First-principles data

Crystal; Symmetry; System; Functional; Result
SiSn; #166; Al_Sn, doped with 25% aluminum; r2SCAN+rVV10; mean density of states in a window of roughly ±0.4 eV centred on EF 0.201 states/eV per atom
tetragonal diplatinum silicide; -; (100)-oriented surface, film thickness 9.8 Å; PBEsol; mean density of states in a window of roughly ±0.2 eV centred on EF 0.430 states/eV per atom
AsBiGaIn; #156; (112̄0)-oriented surface, film thickness 4.3 Å; HSE03; E_vac − E_VBM 5.16 eV
CGeSi₂; #115; -; r²SCAN; "mean density of states in a window of roughly ±0.4 eV centred on EF 0.117 states/eV per atom; maximum zone-centre phonon frequency ω_max of the modelled cell 613.9 cm⁻¹"